Simulation summary

We ran r2SCAN meta-GGA on CuNbS3 [#62] and found that its shear modulus G is 26 GPa and its Young's modulus is 66 GPa.
We ran r2SCAN+rVV10 on GdPd15SbSe31 [#1] and found that its shear modulus G is 21 GPa and its Young's modulus is 54 GPa.
When Hf12Al4C9 [P-31m] is calculated with r2SCAN meta-GGA, the shear modulus G is 102 GPa and the Young's modulus is 256 GPa.
We ran r2SCAN meta-GGA on Ti2Cu2O [#164] and found that its shear modulus G is 47 GPa and its Young's modulus is 127 GPa.
We ran r2SCAN meta-GGA on LiTa6Nb12C15S6 [#162] and found that its shear modulus G is 83 GPa and its Young's modulus is 205 GPa.
When Hf15Ti47TaSi [#6] is calculated with r2SCAN meta-GGA, the shear modulus G is 43 GPa and the Young's modulus is 115 GPa.
We ran r2SCAN+U on nickel germanate [#74] and found that its shear modulus G is 86 GPa and its Young's modulus is 224 GPa.
We ran r2SCAN meta-GGA on YCoSi [#129] and found that its shear modulus G is 61 GPa and its Young's modulus is 152 GPa.